First-principles data

We ran HSE on a (110)-oriented surface of Zn2OS (space group I-42d) (Zn-terminated, with OS beneath, from the bulk band edges) and found that its electron affinity is 4.16 eV. When a (11-2)-oriented surface of AsTeSe (space group C2/m) (AsTeSe-terminated, with AsTeSe beneath, from the bulk band edges) is calculated with r²SCAN+rVV10, the electron affinity is 4.53 eV. We ran HSE on a (001)-oriented surface of Mg2Si5N8 (space group Cc) (Si-terminated, with Mg beneath, from the bulk band edges) and found that its electron affinity is 1.51 eV. When a (111)-oriented surface of L21 TiRu2Si (Ti-terminated, with Ru beneath, from the bulk band edges) is calculated with HSE, the electron affinity is 2.11 eV. When a (100)-oriented surface of C12H8Ag2N4 (space group C2/c) (terminated by half a layer of Ag, with N beneath, from the bulk band edges) is calculated with r²SCAN+rVV10, the electron affinity is 3.15 eV. When a (01-12)-oriented surface of shandite-type SnInCo3S2 (S-terminated, with 2 Co beneath, from the bulk band edges) is calculated with HSE, the electron affinity is 4.98 eV. We ran r²SCAN on the (10-12) surface of Cu3PO4 (space group P-3m1) (ending in 2 O (out of Cu2O2) over Cu, P, half a plane of O, 2 Cu (out of Cu2O2) and O, from the bulk band edges) and found that its electron affinity is 4.65 eV. We ran HSE on a (10-14)-oriented surface of SbSiSe3 (space group R-3) (Se-terminated, with Se, Sb and Si beneath, from the bulk band edges) and found that its electron affinity is 4.26 eV. We ran r²SCAN on a (110)-oriented surface of beta-GaAgO2 (O-terminated, with Ga and O beneath, from the bulk band edges) and found that its electron affinity is 6.09 eV. We ran r²SCAN on a (110)-oriented surface of FeSi64 (space group P-43m) (FeSi16-terminated, with 16 Si beneath, from the bulk band edges) and found that its electron affinity is 4.43 eV. When a (100)-oriented surface of diamond-cubic Ge (space group Fd-3m) (Ge-terminated, with Ge beneath, from the bulk band edges) is calculated with HSE, the electron affinity is 3.94 eV. Experiment gives Ge (cubic, Fd-3m) an electron affinity of 4.13 eV. We ran r²SCAN on a (010)-oriented surface of monoclinic fergusonite NbLuO4 (terminated by 2 O, with Lu beneath, from the bulk band edges) and found that its electron affinity is 3.74 eV. We ran HSE on a (100)-oriented surface of Zn2K2Si8O19 (space group C2) (O-terminated, with ZnSiO beneath, from the bulk band edges) and found that its electron affinity is 1.39 eV. When the (010) surface of Gd2Si2O7 (space group Pnma) (ending in Gd over 2 O, from the bulk band edges) is calculated with HSE, the electron affinity is -1.78 eV. When the (10-11) surface of CaZn3(CO3)4 (space group R32) (ending in 2 O over Zn, from the bulk band edges) is calculated with HSE, the electron affinity is 2.08 eV. When a (40-1)-oriented surface of TiGeTe6 (space group C2/m) (Te-terminated, with half a layer of Te, Te, half a layer of Te and Te beneath, from the bulk band edges) is calculated with r²SCAN+rVV10, the electron affinity is 4.53 eV.